First-principles data

r2SCAN meta-GGA gives an O(i)-Ti(Ga) pair in β-Ga2O3 (charge +1, at a 6-fold site of Ga and a 3-fold site of O, C1 symmetry, local vibrational mode: the only one, mainly a stretch of O-O) a share of the mode's kinetic energy (on an O 1.49 Å from the defect's O) of 0.54 and a share of the mode's kinetic energy (on the defect's O) of 0.38.

transition-state theory on ωB97M-V//r²SCAN+rVV10 gives the reaction O-Hf(C5H5)(NMe2)2* + H2O → O-Hf(C5H5)(NMe2)(OH)* + HNMe2 (co-reactant's ligand exchange; following O-H* + HfCp(NMe2)3 → O-Hf(C5H5)(NMe2)2* + HNMe2; the grafted Hf is bonded to one O of the surface) on amorphous Ta2O5 with an areal OH density of 4.7 groups/nm² (slab model with a 1.27 nm² lateral cell) (remark: r2SCAN+rVV10 missed its lab check on barriers; a higher saddle may lie on the way; a lower path may exist; one patch of a glass that a learned potential made; the barrier may be largely the molecule's release from another site; the products lie above the transition state) a log10 of the rate of crossing the barrier in s⁻¹ (from the gas at 1 Torr, per free site, 100 °C) of 3.4, a log10 of the rate of crossing the barrier in s⁻¹ (from the gas at 1 Torr, per free site, 200 °C) of 3.0, a log10 of the rate of crossing the barrier in s⁻¹ (from the gas at 1 Torr, per free site, 300 °C) of 2.7, a log10 of the rate of crossing the barrier in s⁻¹ (from the gas at 1 Torr, per free site, 400 °C) of 2.5, a log10 of the rate constant of crossing the barrier in s⁻¹ (from the adsorbed state, 100 °C) of 4.3 and a log10 of the rate constant of crossing the barrier in s⁻¹ (from the adsorbed state, 200 °C) of 6.0.

ωB97M-V//r²SCAN+rVV10 gives the reaction C5H7O2* + H2O → Hacac + OH* at a full inhibitor layer of acetylacetone (enol) (bound by Hacac + OH* → C5H7O2* + H2O; 3.0 per nm²) on hydroxylated (-111) surface of monoclinic ZrO2, with 4.5 bridging OH groups per nm² (1.33 nm² of surface per supercell) (remark: r2SCAN+rVV10 missed its lab check on layers' densities and losses) an activation barrier (from the adsorbed state) of 1.58 eV, a transition-state energy (relative to the separated reactants) of 0.74 eV and a reaction energy (from the separated reactants to the separated products) of 1.18 eV.

r2SCAN meta-GGA gives Si on Ga's site next to a vacancy of In in InGaZnO4 in P2/m (Ga and Zn ordered in rows, charge -2, C1 symmetry, local vibrational mode: the 3rd highest of 4) (remark: its lab check passed, but had no case like this) an isotope shift of the harmonic wavenumber (³⁰Si in place of ²⁸Si at the defect's Si) of -10.1 cm-1 and an isotope shift of the harmonic wavenumber (¹⁸O in place of ¹⁶O at an O 1.66 Å from the defect's Si) of -15.9 cm-1.

RPBE on PBEsol geometries predicts that the 1/2⟨110⟩ 60° dislocation in Au in Fm-3m, No. 225 (b = 1/2⟨110⟩, line direction ⟨110⟩, slip plane (111), periodic dislocation dipole, core separation 22 Å) (remark: not checked against measurements) has a line energy (core and elastic parts) of 0.226 eV/Å.

r²SCAN+rVV10//rev-vdW-DF2 predicts that NCHO* + O* → NCO* + OH* on Cu(111) (remark: the same calculation in rev-vdW-DF2 missed its lab check) has an activation barrier from the separately adsorbed reactants of 1.37 eV.

HSE06-D3(BJ)//r²SCAN+rVV10 predicts that the reaction La* + 3 Cl* + 2 Hhfac(g) → La vacancy + LaCl(hfac)2(g) + 2 HCl(g) at a top La atom (originally bonded to 8 Cl) on LaCl3 (10-10) (periodic surface cell, 1.96 nm² in area) (remark: r2SCAN+rVV10 missed its lab check on which materials etch) has an overall reaction energy per atom removed of 4.12 eV.

r²SCAN+rVV10 gives a free-standing (110) film of 4 cation layers cut from rutile (P42/mnm) TiO2 (2×1 cell, with 4 HF taken up on each face per 38 Å² cell) (remark: not checked against measurements) a mean cation Bader charge in cation layer 1 (counted from the surface, mean of both faces) of 2.39 e and a mean cation Bader charge in cation layer 2 (counted from the surface, mean of both faces) of 2.36 e.

PBEsol on rescaled r²SCAN geometries (VASP) predicts that the Ru vacancy at the intrinsic stacking fault on (111) in Ru in Fm-3m, No. 225 (remark: not checked against measurements) has a segregation energy (on the site nearest the fault plane, negative if bound) of 0.044 eV and a segregation energy (on the lowest site near the fault, negative if bound) of -0.088 eV.

r2SCAN meta-GGA gives a Zn atom (with a share of the trapped electrons; neighbours O at 1.94 and 2.01 Å; nearest metal Zn at 2.50 Å; 3.21 Å from the defect) at an O vacancy holding one H (charge -1; as H on metal; the missing O was bonded to 1 Ga and 2 Zn; nearest metals Ga at 1.8 Å, Zn at 2.0 Å, Zn at 2.6 Å, Zn at 3.2 Å and Zn at 3.7 Å) in amorphous 1:1:2 indium-gallium-zinc oxide (remark: not checked against measurements; a learned potential made the glass; it may ionize in a larger cell; metals trap two of the electrons, and in HSE06 such forms are almost never as stable as charge +1; includes a lasting rearrangement of the glass; without the cell's charged background, about 0.2 eV higher per unit of positive charge; with the core hole its sign may differ) an initial-state Zn 1s binding-energy shift (relative to its element's mean in the defect-free film) of 0.89 eV and an initial-state Zn 1s binding-energy shift (relative to the same atom without the defect) of 0.54 eV.

HSE06 on r²SCAN geometries predicts that an O atom (bonded to 2 In, 1 Ga and 1 Zn; 2.81 Å from the defect) at an O vacancy holding two H (charge 0; as two H on metals; the missing O was bonded to 2 In and 1 Zn; nearest metals In at 2.0 Å, Zn at 2.3 Å, In at 2.4 Å, Ga at 2.8 Å and Ga at 3.4 Å) in amorphous In-Ga-Zn oxide (In:Ga:Zn = 3:2:1) (remark: such values missed their lab check; a learned potential made the glass) has a quadrupole coupling C_Q of ¹⁷O of 1.89 MHz.

ωB97M-V//ωB97X-D3(BJ) gives N2H⁻(g, loosely bound complex) → NH⁻(g) + N(g) (parent molecule: diazenyl radical) (remark: not checked against measurements) a dissociation energy at 0 K of 6.86 eV.

r²SCAN+rVV10 predicts that HNMe2 adsorbed on bare C54-TiSi2(001) (intact molecule, surface coverage 0.64 nm^-2) (remark: not checked against measurements; the thin slab distorts; the surface is metastable, as it has a lower form) has an adsorption energy (negative if bound) of -1.48 eV.

ωB97M-V/SMD//B3LYP-D4 predicts that the third transition state in the aqueous cleavage of the Si-O bond of Si(OH)2F-OH by HF with H3O⁺ (3 further explicit waters, etchant at 1 mol/L, its parts already together, associative path; at this point: Si-O breaks) has a Si-O Wiberg bond order (bond to the leaving group) of 0.12, an intrinsic atomic orbital charge on the central Si of 2.05 e and an intrinsic atomic orbital charge on the leaving O of -0.78 e.

r²SCAN+rVV10//rev-vdW-DF2 predicts that Ni(CO)3 adsorbed on the Si-precovered (5.2 nm⁻²), Ni/Si-terminated (111) surface of NiSi (slab area 1.16 × 10⁻¹⁴ cm² per cell) (remark: the same calculation in rev-vdW-DF2 missed its lab check on clean surfaces; an adsorbed state may be short-lived) has a change in adsorption energy from the clean surface (positive if weaker) of 0.39 eV.

r2SCAN meta-GGA predicts that interstitial H in a non-crystalline In-Ga-Zn mixed oxide (In:Ga:Zn = 1:3:6 by moles of metal) (in charge state -1, bonded as H–O(Zn)2(Ga) with O–Zn 1.94, 2.07 Å and O–Ga 2.34 Å, next O 1.92 Å from H) (remark: a learned potential made the glass; this method's wavenumbers just missed their lab check) has a harmonic O-H stretch wavenumber of 3475 cm-1, a O-H bond length of 0.979 Å and a Bader charge of H of 0.60 e.